SiC (P63mc), B on Si's site at the C core of the basal 30° Shockley partial, 4H polytype, Burgers vector 1/3⟨1-100⟩, line along ⟨11-20⟩, glide plane (0001), core structure: glide set, with its core atoms paired along the line, one defect per 12.3 Å of line by r2SCAN → dNN(B) at the dislocation core, q = -1 1.67 Å, Löwdin atomic charge of B at the dislocation core (defect charge state -1) 0.10 e, core-centre distance of the minimum-energy site, charge -1 2.3 Å, percentage excess in Voronoi volume, in the pristine core, at its preferred site in charge state -1 -1.3 %
silicon (Fd-3m), interstitial boron atom at a 90° Shockley partial dislocation, Burgers vector 1/6⟨112⟩, line along ⟨110⟩, glide plane (111), core structure: glide set, with the single-period reconstruction, one defect per 15.4 Å of line by r2SCAN → dNN(B) at the dislocation core, q = 0 1.93 Å, Löwdin atomic charge of B at the dislocation core (defect charge state 0) -0.50 e, Hirshfeld magnetic moment of B at the dislocation core in charge state 0 0.01 Bohr magnetons, core-centre distance of the minimum-energy site, charge 0 0.7 Å, percentage excess in Voronoi volume, in the pristine core, at its preferred site in charge state 0 -0.4 %